PBEsol on HSE06 geometries run on Si, pair made of substitutional Ge and a C interstitial defect, charge +1, spin 1/2, about Cs symmetry, nucleus: Si with 4 Si at 2.34 to 2.36 Å, 3.28 Å from the atom with the most spin, mean of 2 alike (remark: sensitive to the k-mesh; rough, as it's sensitive to the k-mesh; the isotropic part lacks core polarization) finished: isotropic ²⁹Si hyperfine coupling a = -10.8 MHz, axial ²⁹Si hyperfine coupling b (A∥ = a + 2b) = -3.21 MHz
DD-PBE0 on HSE06 geometries run on 3C-SiC, carbon–silicon divacancy, 3C polytype, charge -1, spin 1/2, about Cs symmetry, nucleus: Si with 4 C at 1.88 to 1.89 Å, 4.62 Å from the atom with the most spin (remark: the isotropic part lacks core polarization) finished: isotropic ²⁹Si hyperfine coupling a = -4.91 MHz, axial ²⁹Si hyperfine coupling b (A∥ = a + 2b) = -0.90 MHz